ScZrFeSi2 (#12)
functional: DFT-r2SCAN
Fe–Si nearest-neighbor distance: 2.28 Å
Sc–Si nearest-neighbor distance: 2.72 Å
Zr–Si nearest-neighbor distance: 2.77 Å